DFT results

* a Ge vacancy near the interface of SiO2 on relaxed Si0.25Ge0.75(001), 3.3 Å into the Si0.25Ge0.75 from interface 2, at a site bonded to 3 Ge + 1 Si: DFT-HSE06 (remark: one site in one model; a nearby site is lower; a lower state of another sort isn't counted; this method missed its lab check) transition level above valence band of Si0.25Ge0.75 (0/-1) 0.12 eV, transition level below conduction band of Si0.25Ge0.75 (0/-1) 0.71 eV, transition level above valence band of amorphous SiO2 (0/-1) 4.50 eV, transition level below conduction band of amorphous SiO2 (0/-1) 2.98 eV, transition level above valence band of Si0.25Ge0.75 (-1/-2) 0.64 eV, transition level below conduction band of Si0.25Ge0.75 (-1/-2) 0.19 eV